Computed values

Pd6AuSn12 [R-3], neutral Au interstitial, 38-atom cell / r2SCAN (remark: doubtful) / electronic density of states near the Fermi level (within about 0.4 eV): 0.422 states/eV per atom
Hf3SnN2 [P63/mmc] / r2SCAN / electronic density of states near the Fermi level (within about 0.4 eV): 0.267 states/eV per atom
monoclinic NbTi3O8 [Cm], V_Ti^{0} defect (site 1 of 3), 36-atom cell / BEEF-vdW / electronic density of states near the Fermi level (within about 0.4 eV): 0.413 states/eV per atom
CrPt5As [P4/mmm], neutral Pt vacancy (12-fold site), 28-atom cell / PBEsol / electronic density of states near the Fermi level (within about 0.4 eV): 0.786 states/eV per atom / spin polarization near EF: 62.52 % / M_tot per cell: 12.13 Bohr magnetons / maximum local spin moment: 2.815 Bohr magnetons